DFT results

According to GGA-PBEsol, ordered Ta0.5Nb0.5Co3 (Fm-3m) has a volume per atom of 11.5 Å3/atom.
According to vdW-DF-C09, K2AgF4 (I4/mmm) (+1.5% biaxial strain in the (110) plane) has a D(E) averaged from about 0.2 eV below to about 0.2 eV above E_F of 0.387 states/eV per atom, an E_strain of 1.244 meV atom⁻¹ and a mean biaxial stress (tension positive) of 0.824 GPa.
At the r2SCAN meta-GGA level, Ba3Zr2TiO9 (P4/mmm) shows an a-axis length of 4.152 Å, a unit-cell parameter c of 12.37 Å, a volumetric mass density of 6.123 g/cc, an average nearest-neighbor distance of 2.210 Å, a minimum first-shell coordination distance d_min of Ba of 2.844 Å and a maximum first-shell Ba–neighbour separation r_max of 2.977 Å.
At the r2SCAN+rVV10 level, NbTiSe3Te (P3m1) (+1.5% biaxial strain in the (0001) plane) shows an a-axis length of 3.589 Å, a unit-cell parameter c of 12.80 Å, a volumetric mass density of 5.875 g/cc, an average nearest-neighbor distance of 2.636 Å, a minimum first-shell coordination distance d_min of Nb of 2.599 Å and a maximum first-shell Nb–neighbour separation r_max of 2.812 Å.